r²SCAN+rVV10 predicts that the reaction H2O(g) → OH* + H* (dissociative adsorption; OH goes to the In atom and H to the P atom) at two top atoms that face each other across a trough (bare In and bare P) on bare InP(110) (1.47 nm² supercell) (remark: charges from the smooth valence density) has an atoms-in-molecules (Bader) charge on the reacting indium in the activated complex of 1.11 e, an atoms-in-molecules (Bader) charge on the reacting phosphorus in the activated complex of -0.65 e, an atoms-in-molecules (Bader) charge on the reacting oxygen in the activated complex of -1.26 e and an atoms-in-molecules (Bader) charge on the reacting hydrogen in the activated complex of 0.13 e.